CsO4Br in No. 141, V_{O}× defect, 24-atom cell, chemical potentials of the pure elements | DFT (r2SCAN) | defect formation energy: -0.52 eV
ordered Mg0.2Zn0.8 in No. 12, V_{Mg}× defect, Zn-rich case, periodic cell with 30 atoms | hybrid DFT (HSE06) (remark: doubtful: it includes the strain energy of another functional's geometry) | defect formation energy: 0.55 eV